Computed values

cubic Ta-Mn-Co-Al compound TaMnCoAl (space group F-43m)
functional: r2SCAN with spin–orbit coupling
remark: The undoped crystal's own electrons and holes change the coefficient by 10 μV/K or more up to 10¹⁹ per cm³ at 600 K and up to 10²⁰ at 900 K, and the second set's often at heavier doping and lower temperature too. Those values hang on the gap, and on giving electrons and holes the same relaxation time. HSE06 gives these bands a gap of 1.33 eV
undoped Seebeck coefficient at 300 K in the density-of-states scattering model: 564 μV K⁻¹
undoped Seebeck coefficient at 600 K in the density-of-states scattering model: 303 μV K⁻¹
undoped Seebeck coefficient at 900 K in the density-of-states scattering model: 187 μV K⁻¹

BaCdGe (space group P63/mmc), holes
functional: HSE06 with spin–orbit coupling
Seebeck coefficient S at T = 900 K and doping concentration 1e+18 cm⁻³: 7 μV K⁻¹
Seebeck coefficient S at T = 900 K and doping concentration 1e+19 cm⁻³: 11 μV K⁻¹
Seebeck coefficient S at T = 900 K and doping concentration 1e+20 cm⁻³: 43 μV K⁻¹
Seebeck coefficient S at T = 900 K and doping concentration 1e+21 cm⁻³: 52 μV K⁻¹

monoclinic MgSb2Se4 (space group C2/m), for T = 600 K
functional: r2SCAN+rVV10
lattice thermal conductivity: 1.1 W m⁻¹ K⁻¹
isotopically pure lattice thermal conductivity: 1.1 W m⁻¹ K⁻¹
lattice thermal conductivity at a crystallite size of 100 nm: 0.95 W m⁻¹ K⁻¹
lattice thermal diffusivity αL: 0.77 mm²/s
volumetric heat capacity at constant volume: 1.45 MJ/(m³ K)
heat-capacity-weighted phonon–phonon linewidth in per cent of frequency: 6.8

tetragonal barium gallium aluminum selenide BaGaAlSe4 (space group P4/nbm), holes
functional: HSE06 with spin–orbit coupling
Seebeck coefficient S at T = 900 K and doping concentration 1e+18 cm⁻³: 703 μV K⁻¹
Seebeck coefficient S at T = 900 K and doping concentration 1e+19 cm⁻³: 505 μV K⁻¹
Seebeck coefficient S at T = 900 K and doping concentration 1e+20 cm⁻³: 309 μV K⁻¹
Seebeck coefficient S at T = 900 K and doping concentration 1e+21 cm⁻³: 124 μV K⁻¹

Mg3Si2O5(OH)4 (space group P63cm)
functional: r2SCAN+rVV10
u_rms of Mg along c at 298 K: 0.094 Å
298 K rms displacement ⟨u_⊥c²⟩^(1/2) of magnesium atoms: 0.074 Å
u_rms of H along c at 298 K: 0.109 Å
298 K rms displacement ⟨u_⊥c²⟩^(1/2) of hydrogen atoms: 0.186 Å
u_rms of Si along c at 298 K: 0.072 Å
298 K rms displacement ⟨u_⊥c²⟩^(1/2) of silicon atoms: 0.065 Å

Ca2BrClF2 (space group P4mm)
functional: r2SCAN+rVV10
u_rms of Ca along c at 298 K: 0.117 Å
298 K rms displacement ⟨u_⊥c²⟩^(1/2) of calcium atoms: 0.088 Å
u_rms of Br along c at 298 K: 0.108 Å
298 K rms displacement ⟨u_⊥c²⟩^(1/2) of bromine atoms: 0.103 Å
u_rms of Cl along c at 298 K: 0.114 Å
298 K rms displacement ⟨u_⊥c²⟩^(1/2) of chlorine atoms: 0.108 Å

cubic aluminum nitride AlN (space group F-43m), for T = 600 K
functional: r²SCAN
median phonon mean free path for heat conduction: 55 nm
median vg of heat-carrying phonons: 6.3 km s⁻¹
median heat-carrier lifetime: 7.7 ps

trirutile Ta2VO6, V 2p3/2 core level
functional: HSE06
binding energy below the valence band edge: 510.97 eV

Th2O(PO4)2 (space group Cmce)
functional: r²SCAN
O a-axis RMS displacement at 298 K: 0.124 Å
RMS atomic displacement (O, b axis, 298 K): 0.113 Å
u_rms of O along c at 298 K: 0.110 Å

α-MgH2 (space group P42/mnm)
functional: r²SCAN
distance between the nearest magnesium and hydrogen atoms: 1.93 Å

cubic barium indium niobium oxide Ba2InNbO6 (space group Fm-3m), for T = 300 K
functional: r²SCAN
percentage ratio of third-order to harmonic forces under classical thermal sampling: 15
percent 4-phonon contribution to τ⁻¹ of heat-carrying phonons: 14
percent of lattice heat conduction due to interband phonon tunneling: 7

orthorhombic AlOCl (space group Pca2_1), for T = 300 K
functional: r2SCAN+rVV10
κL,a: 7.7 W m⁻¹ K⁻¹
κL along b: 0.52 W m⁻¹ K⁻¹
κ_lat (c axis): 9.1 W m⁻¹ K⁻¹

trigonal Sm2O2S (space group P-3m1), for T = 600 K
functional: r²SCAN
percentage ratio of third-order to harmonic forces under classical thermal sampling: 21
percent 4-phonon contribution to τ⁻¹ of heat-carrying phonons: 8
percent of lattice heat conduction due to interband phonon tunneling: 2

rhombohedral B4C (space group R-3m), at 300 K
functional: r²SCAN
intragrain lattice thermal conductivity along a for a grain size of 100 nm: 46 W m⁻¹ K⁻¹
intragrain lattice thermal conductivity along b for a grain size of 100 nm: 46 W m⁻¹ K⁻¹
lattice thermal conductivity along the c axis within a single 100 nm grain: 51 W m⁻¹ K⁻¹

cubic silver manganese chromium sulfide AgMnCr4S8 (space group F-43m), for T = 600 K
functional: r²SCAN
percentage ratio of third-order to harmonic forces under classical thermal sampling: 25
percent 4-phonon contribution to τ⁻¹ of heat-carrying phonons: 12
percent of lattice heat conduction due to interband phonon tunneling: 6

orthorhombic CsTeF5 (space group Pnma), n-type carriers
functional: r2SCAN with spin–orbit coupling
Seebeck coefficient S at T = 900 K and doping concentration 1e+18 cm⁻³: -652 μV K⁻¹
Seebeck coefficient S at T = 900 K and doping concentration 1e+19 cm⁻³: -454 μV K⁻¹
Seebeck coefficient S at T = 900 K and doping concentration 1e+20 cm⁻³: -259 μV K⁻¹
Seebeck coefficient S at T = 900 K and doping concentration 1e+21 cm⁻³: -85 μV K⁻¹

monoclinic copper magnesium indium selenide CuMg2InSe4 (space group Cm)
functional: r2SCAN with spin–orbit coupling
remark: The undoped crystal's own electrons and holes change the coefficient by 10 μV/K or more up to 10¹⁸ per cm³ at 300 K, up to 10¹⁹ at 600 K and up to 10²⁰ at 900 K, and the second set's often at heavier doping and lower temperature too. Those values, of which some even have their sign reversed, hang on the gap, and on giving electrons and holes the same relaxation time. r2SCAN usually makes a gap too narrow. HSE06 gives these bands a gap of 1.02 eV
intrinsic Seebeck coefficient along the direction of highest electrical conductivity at 300 K: -146 μV K⁻¹
intrinsic Seebeck coefficient along the direction of highest electrical conductivity at 600 K: -61 μV K⁻¹
intrinsic Seebeck coefficient along the direction of highest electrical conductivity at 900 K: -45 μV K⁻¹
undoped Seebeck coefficient along the second-best conducting direction at 300 K: -408 μV K⁻¹
undoped Seebeck coefficient along the second-best conducting direction at 600 K: -233 μV K⁻¹
undoped Seebeck coefficient along the second-best conducting direction at 900 K: -187 μV K⁻¹

orthorhombic magnesium nickel oxide Mg3NiO4 (space group Cmmm), for T = 300 K
functional: r2SCAN+U
median phonon mean free path for heat conduction: 110 nm
median vg of heat-carrying phonons: 5.2 km s⁻¹
median heat-carrier lifetime: 21 ps

orthorhombic titanium vanadium oxide Ti2VO4 (space group Fdd2)
functional: r2SCAN+U and HSE06
maximum e33 over all directions: 0.48 C/m2
largest longitudinal piezoelectric charge coefficient: 1.1 pC/N
highest shear-mode piezoelectric charge coefficient: 1.0 pC/N
absolute hydrostatic piezoelectric constant dh: 1.5 pC/N
maximum g33 over all directions: 7.3 mV m/N
max. thickness-mode k²: 0.4 %

ZrNCl (space group R-3m)
functional: r2SCAN+rVV10
1D u_rms(Zr) at 0 K: 0.033 Å
1D u_rms(N) at 0 K: 0.050 Å
1D u_rms(Cl) at 0 K: 0.052 Å

ilmenite-type CoTiO3, for T = 300 K
functional: r2SCAN+U
κL,a: 10 W m⁻¹ K⁻¹
κL along b: 10 W m⁻¹ K⁻¹
κ_lat (c axis): 9.8 W m⁻¹ K⁻¹

monoclinic palladium vanadium oxide PdV2O6 (space group C2/c), n-type carriers
functional: r2SCAN with spin–orbit coupling
remark: The undoped crystal's own electrons and holes change the coefficient by 10 μV/K or more up to 10¹⁸ per cm³ at 600 K and up to 10¹⁹ at 900 K, and the second set's often at heavier doping and lower temperature too. Those values, of which some even have their sign reversed, hang on the gap, and on giving electrons and holes the same relaxation time. r2SCAN usually makes a gap too narrow. HSE06 gives these bands a gap of 1.99 eV
Seebeck coefficient S at T = 600 K and doping concentration 1e+18 cm⁻³: -623 μV K⁻¹
Seebeck coefficient S at T = 600 K and doping concentration 1e+19 cm⁻³: -520 μV K⁻¹
Seebeck coefficient S at T = 600 K and doping concentration 1e+20 cm⁻³: -326 μV K⁻¹
Seebeck coefficient S at T = 600 K and doping concentration 1e+21 cm⁻³: -145 μV K⁻¹

rhombohedral lithium tantalum niobium oxide Li4Ta3NbO12 (space group R3)
functional: r²SCAN
remark: signs depend on the cell's orientation
electronic contribution to the Pockels coefficient r33: -2.96 pm/V
electronic contribution to the Pockels coefficient r51: -0.62 pm/V
electronic contribution to the Pockels coefficient r13: -0.62 pm/V
electronic contribution to the Pockels coefficient r22: -0.03 pm/V
electronic contribution to the Pockels coefficient r11: 0.04 pm/V
electronic contribution to the Pockels coefficient r41: 0.00 pm/V

tetragonal magnesium cadmium zinc oxide MgCdZn2O4 (space group I-42m)
functional: r²SCAN
wavenumber shift per unit pressure of the highest-lying mode: 7.8 cm-1/GPa
−d ln ω_max/d ln V: 1.85
min. Grüneisen γ (modes ≥ 50 cm-1): -0.9
B: 131 GPa